DFT results

At the r2SCAN level, intermetallic YbCdPb (space group P-62m, hexagonal) shows a n(Yb 5d) per atom summed over filled states of 1.8, an Yb 5d-band center vs. EF (occupied states) of -3.53 eV, a n(Yb 4f) per atom summed over filled states of 13.8, an Yb 4f-band center vs. EF (occupied states) of -0.36 eV, a n(Cd 4d) per atom summed over filled states of 9.9 and a Cd 4d-band center vs. EF (occupied states) of -9.60 eV.
At the r2SCAN+rVV10 level, C₁₂H₂₀N₄O₁₂P₄ (space group P-1, triclinic) shows a n(O 2p) per atom summed over filled states of 5.0, a DOS-weighted average of E − E_VBM over occupied O 2p states of -2.42 eV, a n(N 2p) per atom summed over filled states of 3.7 and a DOS-weighted average of E − E_VBM over occupied N 2p states of -5.89 eV.
According to r2SCAN, ZrMnCo2Ir2Al2 (space group P-4m2) has a n(Ir 5d) per atom summed over filled states of 8.1, an Ir 5d-band center vs. EF (occupied states) of -3.31 eV, a n(Al 3p) per atom summed over filled states of 2.4 and an Al 3p-band center vs. EF (occupied states) of -3.72 eV.
According to r2SCAN, the magnesium gallium germanide Mg₂Ga₆Ge (space group Immm, orthorhombic) has a n(Ge 4p) per atom summed over filled states of 2.9 and a Ge 4p-band center vs. EF (occupied states) of -3.62 eV.